First-principles data

LaPtGa [Pnma], crystal structure from r2SCAN, cell edges b, a, c in order of increasing length by r2SCAN with spin–orbit coupling + Boltzmann transport with a constant mean free path (remark: the same calculation in r2SCAN missed its lab check; the mean Hall coefficient's sign depends on the scattering that is assumed) → ordinary weak-field Hall coefficient at 295 K (negative if electron-like) (field along a) -2.25 ×10⁻¹⁰ m³/C, ordinary weak-field Hall coefficient at 295 K (negative if electron-like) (field along b) -0.880 ×10⁻¹⁰ m³/C, ordinary weak-field Hall coefficient at 295 K (negative if electron-like) (field along c) -0.339 ×10⁻¹⁰ m³/C, ordinary weak-field Hall coefficient at 295 K (negative if electron-like) (averaged over directions) -1.16 ×10⁻¹⁰ m³/C
a free-standing (010) film of 8 cation layers cut from polar orthorhombic (Pca21) Hf0.5Zr0.5O2, polar axis c, Hf and Zr in alternate planes, with 2 H2O taken up on each face per 27 Å² cell by r2SCAN on r2SCAN+rVV10 geometries (remark: not checked against measurements) → energy relative to the bulk monoclinic (P21/c) phase and free H2O at 0 K 25.9 meV per cation, energy of the crystal that it was cut from relative to the bulk monoclinic (P21/c) phase 54.6 meV per cation
bond scission in MoO2(NH2)Cl2* to give MoO2Cl2* and NH2* on a β-Mo2N(001) slab terminated by Mo and N atoms by harmonic transition-state theory on optB88-vdW//rev-vdW-DF2 (remark: the same calculation in rev-vdW-DF2 missed its lab check on barriers) → log10 of the forward rate constant in s⁻¹ (200 °C) 7.7, log10 of the forward rate constant in s⁻¹ (300 °C) 8.7, log10 of the forward rate constant in s⁻¹ (400 °C) 9.3, log10 of the backward rate constant in s⁻¹ (300 °C, per site at unit coverages) 2.8
gaseous MoSCl3⁻, triplet, anion of: trichlorosulfidomolybdenum by ωB97M-V//ωB97X-D3(BJ) (remark: the singlet is spin-contaminated, so the true gap is probably about twice this) → electronic energy of the singlet relative to the triplet 0.31 eV
polar o-phase (Pca21) HfO2 (001) film with 6 layers of metal ions and vacuum on both sides, NH-for-O substitution on both sides, 1 per side per 26 Å² cell, polar c-axis, sides named by the as-cut polarization direction by one-shot HSE06 on r2SCAN+rVV10 orbitals and geometries (remark: not checked against measurements; the film left that phase as it relaxed, and what it became depends on the search; sensitive to the arrangement of H; the k-mesh can miss a band edge) → ionisation energy (polarization's positive face) 6.26 eV, ionisation energy (polarization's negative face) 6.26 eV, electron affinity (polarization's positive face) 1.94 eV, electron affinity (polarization's negative face) 1.94 eV, calculated band gap (counting any surface states) 4.3 eV
HBr adsorbed on bare Ir(111), coverage 0.98 per nm², intact by rev-vdW-DF2 (remark: at best metastable, as a reacted form is lower in r2SCAN+rVV10) → shortest bond from adsorbate Br to surface Ir 2.68 Å
NH2* + O* → NH* + OH* on NiSi(111) (Ni/Si termination) by harmonic transition-state theory on optB88-vdW//rev-vdW-DF2 (remark: the same calculation in rev-vdW-DF2 missed its lab check on barriers; no saddle was found on the path) → log10 of the forward rate constant in s⁻¹ (200 °C, per site at unit coverages) 5.2, log10 of the forward rate constant in s⁻¹ (300 °C, per site at unit coverages) 6.4, log10 of the forward rate constant in s⁻¹ (400 °C, per site at unit coverages) 7.3, log10 of the backward rate constant in s⁻¹ (300 °C, per site at unit coverages) 9.5
gaseous Cu(mmp), mmp: 1-methoxy-2-methyl-2-propoxo by ωB97M-V//PBE0-D3(BJ) → ground-state spin multiplicity 1
the reaction MoOCl4* → MoOCl3* + Cl* on Mo(110) precovered with 10.7 Si per nm², 1.12 nm² cell by harmonic transition-state theory on optB88-vdW//rev-vdW-DF2 (remark: the same calculation in rev-vdW-DF2 missed its lab check on clean surfaces' barriers; may be too fast, as any rise to the separated fragments isn't counted) → log10 of the reaction probability per collision from the gas (300 °C) 0.0
removal of one chlorine atom from an isolated MoCl3Br2 molecule to leave MoCl2Br2 by PBE0-D3(BJ)//ωB97X-D3(BJ) (remark: not checked against measurements) → bond dissociation energy at 0 K 1.85 eV
clean MgO(100), O atom (bonded to H and C) of intact adsorbed acetic acid, surface concentration Γ = 0.71 nm⁻² by PBEsol ΔSCF on r2SCAN+rVV10 geometries (remark: not checked against measurements; at best metastable, as a reacted form is lower; less sure, as electrons probably drifted into a level that the hole pulls down) → core-level O 1s binding-energy shift (relative to O bonded to H and C in gaseous AcOH) -0.23 eV
hexagonal La2O3, F–vacancy complex (F_O–V_La), ground-state structure at each charge state q by DFT-HSE06 (remark: the supercell may bias an open shell's anisotropy; not checked against measurements) → change in formation energy at a hydrostatic volume change of -1.5% (charge -3, Fermi level at the valence band top) 98 meV, change in formation energy at a hydrostatic volume change of +1.5% (charge -3, Fermi level at the valence band top) -128 meV, change in formation energy at -2% biaxial strain in the (001) plane (charge -3, Fermi level at the valence band top) 48 meV, change in formation energy at -1% strain under uniaxial stress along [100] in the most favourable orientation (charge -3, Fermi level at the valence band top) -90 meV, change in formation energy at +1% strain under uniaxial stress along [100] in the most favourable orientation (charge -3, Fermi level at the valence band top) -82 meV
TiSi2 [Cmcm], O migration by the interstitial mechanism, in the fastest direction, along [001] by r2SCAN + harmonic transition-state theory (remark: not checked against measurements; most of the impurity would be trapped at vacancies, so a measured diffusivity would be lower; reaching this path from the most stable site may cost more) → log10 of the diffusivity in m²/s (100 °C) -15.7, log10 of the diffusivity in m²/s (400 °C) -11.5, log10 of the diffusivity in m²/s (800 °C) -9.6, activation energy of diffusion (Arrhenius slope at 400 °C) 0.69 eV, log10 of the diffusion prefactor D0 in m²/s (400 °C) -6.3
SiOCH, modeled as methylated amorphous SiO2 with 2.8 Si-CH3 and 1.4 OH per nm², reaction C2H3O2* + H2O → AcOH + OH* at a full inhibitor layer of acetic acid (bound by AcOH + OH* → C2H3O2* + H2O; 0.7 per nm²), 1.45 nm² of surface per supercell by rev-vdW-DF2//r2SCAN+rVV10 (remark: r2SCAN+rVV10 missed its lab check on layers' densities and losses; one patch of a glass that a learned potential made; the slab may have a lower form) → activation barrier (from the adsorbed state) 0.46 eV, transition-state energy (relative to the separated reactants) -0.02 eV, reaction energy (from the separated reactants to the adsorbed products) -0.44 eV, reaction energy (from the separated reactants to the separated products) -0.05 eV, desorption energy of the gaseous product 0.39 eV
aqueous Si-H bond oxidation with AcOOH as the oxidant in the Si(GeH3)2F-H cluster used to model SiGe, reactants plus 3 explicit H2O, etchant conc. 1 M, multistep oxidative route by ωB97M-V/SMD//B3LYP-D4 (remark: this method missed its lab check) → Gibbs energy of the reactant complex relative to the separated reactants (25 °C) 21.6 kJ/mol, Gibbs energy of the first transition state relative to the separated reactants (Si-O forms and 2 H transfers, 25 °C) 45.2 kJ/mol, Gibbs energy of the intermediate relative to the separated reactants (adduct, 25 °C) 41.0 kJ/mol, Gibbs energy of the second transition state relative to the separated reactants (H-O forms, Si-H breaks, O-O breaks and H transfer, 25 °C) 92.2 kJ/mol, Gibbs energy of the product complex relative to the separated reactants (25 °C) -421.8 kJ/mol
gas-phase reaction SbH2(NEtMe) → SbH2(NHMe) + C2H4 by CCSD(T)//PBE0-D3(BJ) (remark: not checked against measurements) → reaction enthalpy at 298 K 74.6 kJ/mol